Calculated properties

SnGe4SeTe4 [Cm], As on the Te site (site 4 of 4), 1 in 12 by BLYP => theoretical width of the largest electronic gap close to EF 0.510 eV, theoretical HOMO-LUMO energy gap ΔEHL 0.000 eV
Y2ScInN4 (yttrium scandium indium nitride) [R3m] by PBE => theoretical width of the largest electronic gap close to EF 0.852 eV, theoretical HOMO-LUMO energy gap ΔEHL 0.852 eV